At the r2SCAN+rVV10 level, AlSr3As3 (space group Cmce) shows a net spin moment of 0.0 Bohr magnetons per atom.
At the r²SCAN level, Ga11ZnHf4 (space group P4mm) shows a net spin moment of 0.0 Bohr magnetons per atom.
At the r2SCAN+rVV10 level, vacancy-ordered double perovskite TiK2Cl6 shows a net spin moment of 0.0 Bohr magnetons per atom.
According to HSE, Cu4Sn7S16 (space group R3m) has a net spin moment of 0.0 Bohr magnetons per atom.